formula, case, method, remark, lower limit of log10 of the uptake rate on Cu(111) over that on H-terminated SiC (350 °C), upper limit of log10 of the uptake rate on Cu(111) over that on H-terminated SiC (350 °C)
"bare Cu(111) versus 4H-SiC(0001), with one H on each top Si atom", "initial uptake of tetrakis(tert-butoxo)hafnium with no inhibitor, p_precursor = 10 Pa", transition-state theory on r2SCAN+rVV10 (no better than guessing on published processes), "this method missed its lab check on sticking probabilities; first steps on ideal surfaces, not a film's selectivity; the limits are for a further step that takes 1 s or no time; this approach missed its lab check on selectivity; uptake on H-terminated SiC is rough", 19.9, 23.5